Calculated properties

Formula  Symmetry  System  Theory  Remark  ⁶¹Ni anisotropic hyperfine coupling (A<sub>∥</sub> − A<sub>iso</sub>)/2 [MHz]
rutile GeO<sub>2</sub>  P4<sub>2</sub>/mnm  Ni incorporated on the Ge sublattice, charge -2, spin 1, about D2h symmetry, nucleus: Ni with 6 O at 1.99 to 2.01 Å, part of the defect and with the most spin  DD-PBE0 on HSE06 geometries  transition-metal guests' couplings missed their lab check; the orbital term is left out, and may be large  -3.17
rutile SnO<sub>2</sub>  P4<sub>2</sub>/mnm  Ni incorporated on the Sn sublattice, charge -1, spin 3/2, about D2h symmetry, nucleus: Ni with 6 O at 2.00 to 2.03 Å, part of the defect and with the most spin  DD-PBE0 on HSE06 geometries  transition-metal guests' couplings missed their lab check; the ground state is unsure; the orbital term is left out, and may be large  16.3